DFT results

When cubic ScZnIn (F4̄3m) (type: ZrBeSi) is calculated with a second structure type, the ΔV/V0 (original phase → ZrBeSi-type) is -6.9 % and the Eg(ZrBeSi-type) − Eg(original phase) at the DFT level is 0.00 eV.
When ZrAuTl (F-43m) (type: ZrBeSi) is calculated with a second structure type, the ΔV/V0 (original phase → ZrBeSi-type) is -7.9 % and the Eg(ZrBeSi-type) − Eg(original phase) at the DFT level is -0.60 eV.